crystal & system & method & remark & binding energy Eb of the hafnium 4f7/2 level with respect to the vacuum level of the surface without adsorbates (calibrated to one measured line) [eV] \\
\hline
bare monoclinic-phase HfO2 (001) substrate & surface Hf atom (bonded to 4 O, and to Cl of the adsorbate; 0.8 Å below the adsorbate-free surface's top heavy atom) beside reacted HCl (split into Cl (on Hf) and H (on O)), θ = 0.95 nm⁻² & r2SCAN ΔSCF on r2SCAN+rVV10 geometries & its lab check passed, but had no case like this; the surface is metastable, as it has a lower form; its calibration, in a metal, may not carry over; other products may be lower; less sure for a transition metal in a compound & 22.08 \\
α-cristobalite SiO2(101) with 4.9 single silanols per nm² & Hf atom (in Br3Hf; bonded to 3 Br, and to 2 O of the surface) of the adsorbed product of the step O-H* + HfBr4 → O-HfBr3* + HBr, coverage 0.61 per nm² & HSE06 ΔSCF on r2SCAN+rVV10 geometries & its lab check passed, but had no case like this; its calibration, in a metal, may not carry over; the product may have lower forms; less sure for a transition metal in a compound & 23.12 \\